CuLaTeSe (space group P2<sub>1</sub>/c); r2SCAN + spin-orbit coupling; valence spin splitting: 0.00 meV; valence spin splitting coefficient α: 0.00 eV Å; conduction spin splitting: 0.00 meV; conduction spin splitting coefficient α: 0.00 eV Å